Computed values

PET-OMat-S (machine-learned potential) run on BeS2Zn (Cm, monoclinic) finished: cell volume per atom = 17.3 Å^3/atom
HSE06 run on Ni2AgIn (P-3m1), (10-10) surface, 14.6 Å film finished: electronic density of states near the Fermi level (within about 0.2 eV) = 0.348 states/eV per atom
r2SCAN run on GaInMo2O8 (Imm2, orthorhombic) finished: net magnetic moment μ = 0.17 μ_B/atom
r2SCAN+D3(BJ) run on BiO6ScZn2 (R3, rhombohedral), point defect Au_{Zn} (site 2 of 2), on 1 of 8 sublattice sites (remark: doubtful: it includes the strain energy of another functional's geometry) finished: substitution energy E_sub = 5.15 eV
rVV10 run on TaW2S6 (Cm), sheet, 1 layer finished: calculated band-gap energy = 0.00 eV
HSE12s run on Co2RbSe2 (I4/mmm, tetragonal) (remark: doubtful) finished: cell volume per atom = 23.6 Å^3/atom
r2SCAN run on CoSi4 (I4/mmm, tetragonal), point defect Ni_{Co}, on 1 of 5 sublattice sites finished: substitution energy E_sub = 0.62 eV
r2SCAN run on Y3InO (P63/mmc) finished: a = 6.799 Å, c = 5.569 Å
HSEsol run on Cr3Ir (Pm-3n), Pb substituting for Ir, 1 in 8 finished: electronic density of states near the Fermi level (within about 0.4 eV) = 0.879 states/eV per atom
LAK run on magnesium gallium selenide (P-42m, tetragonal) finished: cell volume per atom = 26.2 Å^3/atom
vdW-DF3-opt1 run on Ag8Cu (P-1) (remark: doubtful: it includes the strain energy of another functional's geometry) finished: formation enthalpy = 0.04 eV/atom
PBEsol run on HgI4SnTl2 (C2/m, monoclinic), (010) face, slab thickness = 4.6 Å finished: ionization potential (IP) = 5.54 eV
HISS run on calcium nitride chloride (P63/mmc, hexagonal), (11-20) face, slab thickness = 9.0 Å finished: calculated band-gap energy = 2.46 eV
SevenNet-l3i5 (machine-learned potential) run on MgRb2SnTe4 (I-42m, tetragonal) finished: cell volume per atom = 37.9 Å^3/atom
PBEsol run on FeGaMn (I4mm, tetragonal), (110) face, slab thickness = 3.7 Å finished: net magnetic moment μ = 1.80 μ_B/atom
HSE06 run on IrGaO4 (I41md) finished: elastic stiffness coefficient c33 = 471.1 GPa, elastic stiffness coefficient c44 = 114.0 GPa, Poisson's ratio (Voigt–Reuss–Hill average) = 0.312